First-principles data

Hf2ZrNi9 (space group P-3m1, trigonal) / GGA-PBEsol / shear modulus: 83 GPa / Young's modulus: 219 GPa
TiTaC2 (space group R-3m) / r2SCAN+DMFT at 600 K with a fixed double counting / magnetic ions' share of the states at the poorer edge of the gap by DMFT, taken as 0 if there is no gap or a wide band sets it: 0.00 %